With r²SCAN+rVV10 with HSE06 band edges, we obtain for WTeSe on ZrS2 a CBO (WTeSe relative to ZrS2) of 1.003 eV.
With r²SCAN+rVV10 with HSE06 band edges, we obtain for WS2 on GaSe a CBO (WS2 relative to GaSe) of -0.435 eV.
With r²SCAN+rVV10 with HSE06 band edges, we obtain for a vertical WSeS/HfSSe heterostructure of monolayers a CBO (WSeS relative to HfSSe) of 0.784 eV.
With r²SCAN+rVV10 with HSE06 band edges, we obtain for a vertical PtTe2/WTeS heterostructure of monolayers a CBO (PtTe2 relative to WTeS) of 0.352 eV.
With r²SCAN+rVV10 with HSE06 band edges, we obtain for SnS on PtTe2 a CBO (SnS relative to PtTe2) of 0.810 eV.
Calculations on PtTeS on WSeTe with r²SCAN+rVV10 with HSE06 band edges (remark: unreliable, as it has next to no gap) yield a CBO (PtTeS relative to WSeTe) of -1.580 eV.
With r²SCAN+rVV10 with HSE06 band edges, we obtain for a vertical WTeSe/WSe2 heterostructure of monolayers a CBO (WTeSe relative to WSe2) of -0.371 eV.
Calculations on a vertical In2Se3-oct/Sb2Te2Se heterostructure of monolayers with r²SCAN+rVV10 with HSE06 band edges (remark: unreliable, as it has next to no gap) yield a CBO (In2Se3-oct relative to Sb2Te2Se) of -0.159 eV.